DFT results

Crystal, Space group, Functional, Formation energy [eV atom⁻¹]
LuZn2Al, Fm-3m, DFT (PBE), -0.3